{"formula": "Si(100)-(2×1):Cl with one Cl on each dimer atom", "case": "etch step (*Si)SiCl3 + Br(g) → *Si• + SiBrCl3(g) (Br• breaking the last Si-Si back bond; once the site has reacted with 2 Cl2), 1.18 nm² cell", "xc": "r2SCAN+rVV10", "remark": "not checked against measurements; includes the strain of a crowded layer; without the halogen atom's spin-orbit coupling", "pre-reaction adsorption energy, negative for a bound state [eV]": -0.29, "energy of the separated products relative to the separated reactants [eV]": -3.85}
{"formula": "AlN(0001), with three F for every four top Al atoms", "case": "recoil ejection of AlF from the surface, kick along the outward normal to the group AlF as a whole with ligands that it shared with its neighbours, which has 3 Al-N, 1 Al-F and 1 F-Al bonds to the surface and whose Al lies 1.69 Å below the highest atom, 1.00 nm² cell at 0 K, one trajectory after a recoil of 13.12 eV", "xc": "r2SCAN molecular dynamics", "ΔE_pot(t = 7.43 fs) [eV]": 1.95, "ΔE_pot(t = 15.93 fs) [eV]": 5.02, "ΔE_pot(t = 26.05 fs) [eV]": 6.89, "ΔE_pot(t = 38.9 fs) [eV]": 8.15, "ΔE_pot(t = 60.97 fs) [eV]": 9.85, "ΔE_pot(t = 90.71 fs) [eV]": 10.06}
{"formula": "TiF4 adsorbed on the CH3-precovered Al-terminated Al3Ti(110) surface (7.1 CH3/nm²)", "case": "1.4 nm² cell", "xc": "optB88-vdW//rev-vdW-DF2", "remark": "the same calculation in rev-vdW-DF2 missed its lab check on clean surfaces; the surface itself rearranges; the layer rearranges into a lower form than its reference; an adsorbed state may be short-lived; the layer has a lower arrangement that the search missed; the search may have missed a lower arrangement of the layer; the layer is metastable", "energy of adsorption (negative = exothermic) [eV]": -1.47, "shift in adsorption energy vs. the clean surface (positive if weaker) [eV]": 1.00}
{"formula": "otherwise H-covered 4H-SiC(0001) with bilayer steps", "case": "reaction B(CH3)3(g) → B(CH3)2* + CH3* (dissociative adsorption; B(CH3)2 goes to the C atom and CH3 to the Si atom) at an atom of a step's edge and the lower terrace's nearest (bare C and bare Si), 2.62 nm² cell", "xc": "r2SCAN+rVV10", "length of the newly formed B-C bond in the product [Å]": 1.62, "length of the newly formed C-Si bond in the product [Å]": 1.87}
{"formula": "Mo(CO)6 adsorbate on θ-TaN(0001) with 100% NH occupancy of the next N layer sites", "case": "coverage 1.12 per nm², intact", "xc": "vdW-DF2", "remark": "not checked against measurements; an idealized termination", "adsorption energy, defined as E(adsorbate/surface) − E(surface) − E(free adsorbate) [eV]": -0.42}
{"formula": "clean Mo(110)", "case": "gain peak (mostly the symmetric stretch of H bonded to Mo and Si) in the infrared difference spectrum (after less before, reacting groups only, field normal to the surface, 20 cm-1 line width) of the step SiH2Cl* → SiH2* + Cl* (earlier: SiH2Cl2 dissociates at its bond to Cl), 1.1 nm² cell", "xc": "r2SCAN+rVV10", "remark": "such values missed their lab check in r2SCAN+rVV10; the product may have lower forms", "harmonic wavenumber [1/cm]": 1578}
{"formula": "fluorinated wurtzite ZnO(10-10) with 11.9 F per nm²", "case": "surface Zn atom (bonded to O and 2 F, and to F of the adsorbate; 1.2 Å below the adsorbate-free surface's top heavy atom) beside intact adsorbed MoF6, coverage 0.75 per nm²", "xc": "PBEsol ΔSCF on r2SCAN+rVV10 geometries", "remark": "its lab check passed, but had no case like this; the surface is metastable, as it has a lower form; partly dissociated, with a bond stretched by over 18%; its calibration, in a metal, may not carry over; at best metastable, as a reacted form is lower; a bond of the surface opens", "E_B(Zn 2p3/2) (adsorbate-free surface E_vac = 0, calibrated to one experimental line) [eV]": 1028.07}
{"formula": "fluorine at the coincidence-lattice interface between Cu(111) and the C-terminated (-1-1-1) face of cubic 3C-SiC", "case": "one solute atom per 0.72 nm², matched at 13:9 surface cells, rotated by 13.9°, SiC strained by -1.4% and -1.4%", "xc": "r²SCAN", "remark": "not checked against measurements; an idealized interface, with no sites tried inside the SiC; includes a transfer of charge that parted faces wouldn't have", "free-surface segregation energy, solute on the SiC fracture surface, referenced to a substitutional site in bulk copper (negative if bound) [eV]": -2.47}
{"formula": "H-doped Rh(110) (one substitutional H in the topmost layer)", "case": "H sits at the side of the vacancy, whose formation is included", "xc": "rev-vdW-DF2", "remark": "this method missed its lab check on pure metals", "substitution energy of H for Rh, H from gaseous ½ H2, Rh returned to solid Rh [eV]": 0.13, "seg. energy (ref. like site at depth 5.2 Å, negative favors this site) [eV]": -1.51}
{"formula": "amorphous SiO2 with 4.1 OH per nm²", "case": "reaction O-H* + O-PO(OMe)2* → (O)2PO(OMe)* + MeOH (later ligand exchange; following O-H* + PO(OMe)3 → O-PO(OMe)2* + MeOH; the grafted P is bonded to one O of the surface), 1.45 nm² cell", "xc": "transition-state theory on HSE06-D3(BJ)//r2SCAN+rVV10 with a CCSD(T) cluster correction", "remark": "r2SCAN+rVV10 missed its lab check on barriers; one patch of a glass that a learned potential made", "log₁₀ k at 100 °C (barrier crossing, k in s⁻¹)": -21.6, "log₁₀ k at 200 °C (barrier crossing, k in s⁻¹)": -14.7, "log₁₀ k at 300 °C (barrier crossing, k in s⁻¹)": -10.1, "log₁₀ k at 400 °C (barrier crossing, k in s⁻¹)": -7.0}
{"formula": "amorphous InGaZnO4 (cooled at 270 K/ps)", "case": "O atom (bonded to 3 In and 1 Ga; 2.92 Å from the defect) at interstitial H (charge +1; as a hydroxyl; nearest metals Ga at 2.4 Å, Zn at 2.5 Å, Ga at 3.2 Å, Ga at 3.3 Å and In at 3.4 Å)", "xc": "HSE06 on r2SCAN geometries", "remark": "such values missed their lab check; a learned potential made the glass", "oxygen-17 quadrupolar coupling C_Q [MHz]": 2.73}
{"formula": "β-Si3N4 (10-10) surface without adsorbates", "case": "surface N atom (bonded to 3 Si; 2.0 Å below the adsorbate-free surface's top heavy atom; N-Si 1.73 to 1.78 Å; one of 2 alike) beside reacted WF6 (split into F4W (on N) and 2 × F (on Si)), coverage 0.76 per nm²", "xc": "PBEsol ΔSCF on r2SCAN+rVV10 geometries", "remark": "its lab check passed, but had no case like this; other products may be lower", "E_B(N 1s) (adsorbate-free surface E_vac = 0, calibrated to one experimental line) [eV]": 403.61, "N 1s binding energy shift relative to the substrate peak [eV]": -0.05}
{"formula": "reaction CH3CH2OH* → CH3CH2O* + H* on Ru(0001) precovered with 0.6 p-cymene per nm²", "case": "1.59 nm² cell, cymene: p-cymene", "xc": "harmonic transition-state theory on RPBE//rev-vdW-DF2", "base-10 logarithm of the forward reaction rate constant in s⁻¹ at 200 °C": 7.3, "base-10 logarithm of the forward reaction rate constant in s⁻¹ at 300 °C": 8.3, "base-10 logarithm of the forward reaction rate constant in s⁻¹ at 400 °C": 9.0, "log10 of the reverse reaction rate per site in s⁻¹ at unit coverages and 300 °C": 3.6}
{"formula": "the aqueous cleavage of the Ti-O bond of Ti(OSiH3)2(OH)-OSiH3 (a cluster model of a silicate of Ti) by H2O2 (keeping its O-O bond)", "case": "3 further explicit waters, etchant at 1 mol/L, a path on which the metal first binds the new group", "xc": "PBE0-D3(BJ)/SMD//B3LYP-D4", "remark": "this method missed its lab check; includes the metal's uptake of water; the metal may hold too few waters; forms with a further bridge, which can be much lower, were left out", "ΔG of the reactant complex vs. separated reactants (25 °C) [kJ mol⁻¹]": 24.4, "free energy of the Ti–O bond-forming transition state TS1 relative to the isolated reactants at 25 °C [kJ mol⁻¹]": 37.9, "relative free energy ΔG of IM1 at 25 °C (bond still intact, new ligand other than water at the metal centre, separated reactants taken as zero) [kJ mol⁻¹]": 27.6, "ΔG‡ of TS2 (3 H transfers) measured from the separated reactants at 25 °C [kJ mol⁻¹]": 43.9, "Gibbs free energy of the second intermediate (bond intact, new non-water ligand on the metal) relative to the separated reactants at 25 °C [kJ mol⁻¹]": 3.8, "ΔG(TS3, 2 H transfers) vs. separated reactants at 25 °C [kJ mol⁻¹]": 7.2}
{"formula": "clean W(110)", "case": "band of the skeletal bend at CH bonded to two C and Ru (the lower in wavenumber of 2 such; 2 modes per cell) at the reacting site after the step RuCp2 → Ru(C5H5)* + C5H5*, 1.1 nm² cell", "xc": "r2SCAN+rVV10", "remark": "not checked against measurements; the product may have lower forms", "IR intensity per cell with the field normal to the surface [km/mol]": 0.1}
{"formula": "adsorbate cyclo[CCHCHCHCH] on a RuAl(110) slab with Al and Ru both in the terminating layer", "xc": "optB88-vdW//rev-vdW-DF2", "remark": "the same calculation in rev-vdW-DF2 missed its lab check", "energy of formation from CH4(g) and H2(g) [eV]": 5.03}
{"formula": "the third transition state in the aqueous cleavage of the Si-Si bond of Si(OH)3-Si(SiH3)(GeH3)2 (a cluster model of SiGe) by HF2⁻", "case": "3 further explicit waters, etchant at 1 mol/L, associative path; at this point: H transfer", "xc": "ωB97M-V/SMD//B3LYP-D4", "charge of the central Si in Knizia's intrinsic atomic orbital scheme [e]": 1.99, "IAO-derived partial atomic charge on the Si being displaced [e]": -0.29}
{"formula": "hydroxylated (0001) slab of hexagonal La2O3 bearing 10.0 OH per square nanometer of surface", "case": "reaction O-H* + ZrCl4 → O-ZrCl3* + HCl (first ligand exchange), 1.20 nm² cell", "xc": "r2SCAN+rVV10", "remark": "not checked against measurements", "reaction energy with both reactants and products at infinite separation [eV]": -2.54, "best-site reaction energy including product desorption, from separated reactants to separated products (best of the sites found) [eV]": -2.73, "reaction energy ΔE, separated reactants → adsorbed products (before desorption) [eV]": -3.21, "ΔE_des of the gaseous product [eV]": 0.67}
{"formula": "hydrogen interstitial close to the amorphous Al2O3/amorphous SiO2 interface", "case": "3.0 Å into the amorphous Al2O3 from interface 1, bonded to 1 O at charge +1, bonded to 2 Al at charge -1, Fermi level at the VBM of amorphous Al2O3, against H2 molecules", "xc": "HISS", "remark": "one site in one model; its depth differs with its charge; not checked against measurements", "defect formation energy in charge state +1 [eV]": -3.73}
{"formula": "a-InZnO (In:Zn = 1:2)", "case": "O atom (neighbours Zn at 1.94 Å (which has 3 O), Zn at 2.03 Å (4 O), In at 2.19 Å (6 O), In at 2.28 Å (6 O); 2.77 Å from the defect) at an O vacancy holding one H (charge -1; as H on metal; the missing O was bonded to 4 Zn; nearest metals Zn at 1.8 Å, Zn at 1.8 Å, Zn at 2.0 Å, Zn at 2.1 Å and Zn at 2.9 Å)", "xc": "r²SCAN", "remark": "such values missed their lab check; a learned potential made the glass; it may ionize in a larger cell; metals trap two of the electrons, and in HSE06 such forms are almost never as stable as charge +1", "oxygen-17 quadrupolar coupling C_Q [MHz]": 2.47, "quadrupole asymmetry parameter η": 0.60}
{"formula": "zero-bias junction of FE Hf0.5Zr0.5O2(001) (Pca2_1) with Ta-terminated TaN(111) on both sides", "case": "8 cation planes thick, ordered alloy, rock-salt TaN strained to fit the film, abrupt single-domain model, polarization counted from cubic fluorite, with 1/2 F added for each outermost cation at its top interface, polarized toward the top interface", "xc": "LDA on r2SCAN+rVV10 geometries", "remark": "the same calculation in HSE06 missed its lab check; an electrode reconstructed", "electron injection barrier at the electrode from which the polarization points away [eV]": 0.78, "electron injection barrier at the electrode to which the polarization points [eV]": 0.69, "Schottky barrier for holes Φ_Bp (P away from the contact) [eV]": 3.22, "hole barrier height for polarization directed toward the interface [eV]": 3.31}
{"formula": "amorphous Ga-Zn oxide (Ga:Zn = 5:1)", "case": "O atom (bonded to 2 Ga and 1 Zn at 1.84 to 2.01 Å), defect-free, quenched sample 5", "xc": "HSE06 on r2SCAN geometries", "remark": "such values missed their lab check; a learned potential made the glass", "oxygen-17 quadrupolar coupling C_Q [MHz]": 5.70}
{"formula": "GaN", "case": "Cd_Ga-Cd_Ga complex, charge -1, spin 1/2, about Cs symmetry, nucleus: N with 3 Ga at 1.90 to 1.92 Å and 1 Cd at 2.17 Å, 3.32 Å from the atom with the most spin", "xc": "r2SCAN on HSE06 geometries", "remark": "in a test radical the isotropic part was over 25% off the all-electron value", "¹⁴N isotropic hyperfine coupling constant [MHz]": 10.1, "¹⁴N dipolar HFCC A_dip (A∥ = A_iso + 2A_dip) [MHz]": 6.14}
{"formula": "net deposition reaction Ni(CH2CHCH2)2 (g) + 4 SiH4 (g) -> NiSi2 (s) + 2 SiH3CH2CHCH2 (g) + 5 H2 (g)", "xc": "ωB97M(2) with measured sublimation enthalpies and rev-vdW-DF2's formation energy of the solid", "remark": "the same calculation in ωB97M-V missed its lab check", "reaction enthalpy at 298 K [eV]": -1.58}